Calculations on MgCd3S3Se (space group #156) with r²SCAN yield a ρ of 4.361 g/cc, an average nearest-neighbor distance of 2.526 Å, an a-axis length of 4.171 Å, a lattice parameter c of 13.56 Å and an average Mg-site bond length (4 nearest neighbors) of 2.490 Å.
Experimentally, Ba3GeS5 (orthorhombic, Pnma) has a density of 4.329 g/cm³ (single crystal, calculated from lattice parameters, X-ray). Calculations on Ba3GeS5 (space group #215) with r²SCAN yield a ρ of 3.683 g/cc, an average nearest-neighbor distance of 2.647 Å, an a-axis length of 6.625 Å and a mean nearest-neighbour distance of S of 2.432 Å.
With r²SCAN, we obtain for Al2CuAg (space group #119) a ρ of 6.304 g/cc, an average nearest-neighbor distance of 2.728 Å, an a-axis length of 3.857 Å, a lattice parameter c of 7.979 Å and an average Al-site bond length (12 nearest neighbors) of 2.759 Å.
Calculations on MgGa2 (space group P6/mmm) with r²SCAN yield a ρ of 5.011 g/cc, an average nearest-neighbor distance of 2.737 Å, an a-axis length of 4.492 Å, a lattice parameter c of 3.105 Å and an average Ga-site bond length (3 nearest neighbors) of 2.594 Å.
With r²SCAN, we obtain for AlGaB2Sb4 (space group #25) a ρ of 5.377 g/cc, an average nearest-neighbor distance of 2.422 Å, an a-axis length of 3.998 Å, a unit cell dimension b of 7.996 Å, a lattice parameter c of 5.848 Å and a mean interatomic distance between aluminum and its 4 nearest neighbouring atoms of 2.608 Å.
With HSE06, we obtain for Nb2ScLuO8 (space group #8) a ρ of 5.205 g/cc, an average nearest-neighbor distance of 1.937 Å, an a-axis length of 13.09 Å, a unit cell dimension b of 3.917 Å, a lattice parameter c of 6.937 Å and a lattice angle β of the conventional cell of 106.7 degrees.
Calculations on WNbSSe3 (space group #156) with r2SCAN+D3(BJ) yield a ρ of 7.341 g/cc, an average nearest-neighbor distance of 2.522 Å, an a-axis length of 3.338 Å, a lattice parameter c of 12.79 Å and an average W-site bond length (6 nearest neighbors) of 2.490 Å.
With HSE06, we obtain for Rb3TeH (space group Pm-3m) a ρ of 3.583 g/cc, an average nearest-neighbor distance of 3.048 Å, an a-axis length of 5.630 Å and an average Rb-site bond length (2 nearest neighbors) of 2.815 Å.
Calculations on AlGa4NSb4 (space group #160) with r²SCAN yield a ρ of 5.244 g/cc, an average nearest-neighbor distance of 2.448 Å, an a-axis length of 4.168 Å, a lattice parameter c of 50.95 Å and an average N-site bond length (4 nearest neighbors) of 2.315 Å.
With r²SCAN, we obtain for Mn2Co3Tl (space group Cmmm) a ρ of 10.05 g/cc, an average nearest-neighbor distance of 2.532 Å, an a-axis length of 4.177 Å, a unit cell dimension b of 12.43 Å, a lattice parameter c of 3.126 Å and an average Tl-site bond length (14 nearest neighbors) of 2.802 Å.
With r²SCAN, we obtain for ZrHfY4N6 (space group #12) a ρ of 7.266 g/cc, an average nearest-neighbor distance of 2.326 Å, an a-axis length of 5.829 Å, a unit cell dimension b of 10.14 Å, a lattice parameter c of 5.829 Å and a lattice angle β of the conventional cell of 109.8 degrees.
With r²SCAN, we obtain for Sn6S2Se3Te (space group P2/m) a ρ of 5.841 g/cc, an average nearest-neighbor distance of 2.968 Å, an a-axis length of 7.335 Å, a unit cell dimension b of 4.249 Å, a lattice parameter c of 10.41 Å and a lattice angle β of the conventional cell of 90.31 degrees.
Calculations on chalcopyrite MgSiSb2 with r²SCAN yield a ρ of 4.056 g/cc, an average nearest-neighbor distance of 2.651 Å, an a-axis length of 6.390 Å, a lattice parameter c of 11.87 Å and an average Sb-site bond length (2 nearest neighbors) of 2.595 Å.
Calculations on Zn5Cd2BeS8 (space group #160) with HSE06 yield a ρ of 4.128 g/cc, an average nearest-neighbor distance of 2.323 Å, an a-axis length of 3.857 Å, a lattice parameter c of 76.55 Å and an average S-site bond length (4 nearest neighbors) of 2.376 Å.
Calculations on LuCaNO (space group #51) with r²SCAN yield a ρ of 6.344 g/cc, an average nearest-neighbor distance of 2.227 Å, an a-axis length of 4.734 Å, a unit cell dimension b of 3.997 Å, a lattice parameter c of 6.779 Å and an average Ca-site bond length (5 nearest neighbors) of 2.354 Å.
With r²SCAN, we obtain for PtPd (space group P63/mmc) a ρ of 16.60 g/cc, an average nearest-neighbor distance of 2.757 Å, an a-axis length of 2.757 Å, a lattice parameter c of 9.166 Å and an average Pd-site bond length (12 nearest neighbors) of 2.774 Å.
Calculations on Al3YN4 (space group #160) with r²SCAN yield a ρ of 3.858 g/cc, an average nearest-neighbor distance of 1.929 Å, an a-axis length of 3.220 Å, a lattice parameter c of 32.48 Å and an average Y-site bond length (4 nearest neighbors) of 2.179 Å.
Calculations on SrCoO6I (space group P312) with HSE06 yield a ρ of 5.195 g/cc, an average nearest-neighbor distance of 1.951 Å, an a-axis length of 4.999 Å, a lattice parameter c of 5.456 Å and an average Co-site bond length (6 nearest neighbors) of 1.905 Å.
Calculations on K2HgBrCl3 (space group Cm) with r²SCAN yield a ρ of 3.649 g/cc, an average nearest-neighbor distance of 2.781 Å, an a-axis length of 14.00 Å, a unit cell dimension b of 4.254 Å, a lattice parameter c of 8.225 Å and a lattice angle β of the conventional cell of 120.2 degrees.
Calculations on Zr3Te (space group #123) with r²SCAN yield a ρ of 6.538 g/cc, an average nearest-neighbor distance of 2.934 Å, an a-axis length of 4.149 Å, a lattice parameter c of 5.921 Å and an average Zr-site bond length (6 nearest neighbors) of 2.943 Å.
Calculations on IrCuAl4 (space group #97) with GGA-PBEsol yield a ρ of 6.700 g/cc, an average nearest-neighbor distance of 2.545 Å, a mean interatomic distance between copper and its 10 nearest neighbouring atoms of 2.559 Å and a mean interatomic distance between iridium and its 10 nearest neighbouring atoms of 2.559 Å.
Calculations on In5N2As3 (space group I-4m2) with r²SCAN yield a ρ of 6.125 g/cc, an average nearest-neighbor distance of 2.419 Å, an a-axis length of 4.058 Å, a lattice parameter c of 27.23 Å and an average In-site bond length (first coordination sphere) of 2.423 Å.
With r²SCAN, we obtain for SrZnCu2As2 (space group P-3m1) a ρ of 6.509 g/cc, an average nearest-neighbor distance of 2.617 Å, an a-axis length of 4.145 Å, a lattice parameter c of 7.370 Å and an average Zn-site bond length (12 nearest neighbors) of 2.762 Å.
Calculations on BaPtCu (space group P-6m2) with r²SCAN yield a ρ of 8.875 g/cc, an average nearest-neighbor distance of 2.801 Å, an a-axis length of 4.353 Å, a lattice parameter c of 4.516 Å and an average Cu-site bond length (3 nearest neighbors) of 2.513 Å.